When Nb2Ni3Si (P63/mmc) is calculated with DFT (LDA) (remark: doubtful: it includes the strain energy of another functional's geometry), the formation energy is -0.5 eV atom⁻¹. We ran DFT-HSE06 on Zr substituting for Ta (site 2 of 2) in Ta4VMoC4 (P-1) (1 in 12) (remark: doubtful: the cell isn't fully relaxed) and found that its substitution energy is -0.1 eV. When a neutral V_Nb center (site 1 of 3) in TaNb7 (I4/mmm, no. 139) (32-atom supercell) is calculated with DFT-r2SCAN, the average DOS within approximately ±0.4 eV of the Fermi level is 1.331 states/eV per atom. When a (110) slab of Zr3RuO (about 9 Å thick, orientation given in the ordered crystal's axes, with hafnium in place of the outermost zirconium) is calculated with DFT-r2SCAN, the average DOS within approximately ±0.2 eV of the Fermi level is 0.774 states/eV per atom. When a neutral Ce_Rh center (next to 3 Ce and 6 Pb) in CeRhPb (P-62m, no. 189) (27-atom supercell) is calculated with DFT-PBEsol, the average nearest-neighbor outward relaxation at the defect site is 0.100 Å and the greatest distance moved by any host atom is 0.392 Å. We ran DFT-HSE06 on a (0001)-oriented surface of Fr2RbSb (P63/mmc, no. 194) (18.0 Å thick film) and found that its calculated E_g^dir is 0.615 eV. When a (110)-oriented surface of VMo (Fd-3m, no. 227) (12.9 Å thick film) is calculated with DFT-PBEsol, the workfunction is 4.7 eV. When a Br_Se center (site 2 of 3) in Re2SSe3 (P-1, no. 2) (1 in every 18 substituted) is calculated with r²SCAN+D3(BJ), the substitution energy is 0.9 eV.